compound & space group & method & remark & ΔHf [eV per atom] \\
\hline
KNaLi6Pb2O8 & P1 & MACE-MPA-0 (machine-learned potential) & - & -1.64 \\
VHf2NbO8 (vanadium hafnium niobium oxide) & No. 82 & rev-vdW-DF2 & doubtful: it includes the strain energy of another functional's geometry & -3.13 \\